First-principles data

low-density amorphous InGaZnO$_4$ (5.24 g/cm³), Ga atom (bonded to 4 O; 3.67 Å from the defect) at an O vacancy holding one H (charge -1; as H on metal; the missing O was bonded to 1 Ga and 2 Zn; nearest metals Zn at 1.3 Å, Zn at 1.6 Å, Ga at 1.7 Å, In at 3.1 Å and Zn at 3.5 Å) by LAK on r2SCAN geometries (remark: such values missed their lab check; a learned potential made the glass; metals trap two of the electrons, and in HSE06 such forms are almost never as stable as charge +1; the sign means little, as η is near 1) => C_Q (e²qQ/h) of ⁷¹Ga 14.0 MHz